DFT results

When CsLiNaS₄Ta in I4̄, No. 82 is calculated with hybrid DFT (HSE06), the computed band gap is 3.5 eV.
When GeSc₂ in P4/nmm, No. 129 is calculated with rev-vdW-DF2, the ΔEf is -0.7 eV atom⁻¹.